α-cristobalite SiO2(101) with 4.9 single silanols per nm², etch step (*O)3Si(NH2) + HF(g) → (*O)2SiF(NH2) + *OH (HF breaking the Si-O back bond), 1.63 nm² cell
functional: HSE06-D3(BJ)//r2SCAN+rVV10
remark: not checked against measurements
reactant adsorption energy (negative if bound): -0.81 eV
product energy relative to the separated reactants: 0.30 eV
relative energy of the product at the best site found (separated reactants as zero): -0.32 eV

H-terminated Si(001)-(2×1) except at the reaction site, reaction SnH4(g) → SnH3* + H* (dissociative adsorption) at the two atoms of one dimer (bare Si and bare Si), A = 2.36 nm² per surface cell
functional: HSE06-D3(BJ)//r2SCAN+rVV10 with a CCSD(T) cluster correction
remark: not checked against measurements
adsorption energy before reaction (negative if bound): -0.52 eV
reaction energy from separated reactants to product: -2.76 eV

clean silicon (001) surface with a 2×1 reconstruction, reaction AsH3(g) → AsH2* + H* (dissociative adsorption) at the two atoms of one dimer (bare Ge and bare Ge), A = 2.36 nm² per surface cell
functional: RPBE//r2SCAN+rVV10
remark: not checked against measurements; the adsorbed state is at another site
adsorption energy before reaction (negative if bound): -0.38 eV

non-crystalline Si$_3$N$_4$ with areal densities of 4.3 fluorine atoms/nm² and 4.3 NH groups/nm², etch step (*N)SiF3 + H2O(g) → *NH + SiF3(OH)(g) (H2O breaking the last Si-N back bond; once the site has reacted with 2 HF), initial coordination shell of the reacting Si: 3 F at 1.57, 1.57 and 1.58 Å plus 1 N at 1.68 Å, scissile bond 1.68 Å, supercell area 1.16 nm²
functional: HSE06-D3(BJ)//r2SCAN+rVV10
remark: not checked against measurements; one patch of a glass that a learned potential made; one site of one small amorphous model; the reference surface relaxed to a lower form; the surface is metastable, as it has a lower form
reactant adsorption energy (negative if bound): -0.65 eV
reaction energy ΔE at the most favourable site found (isolated reactants to isolated products): 0.05 eV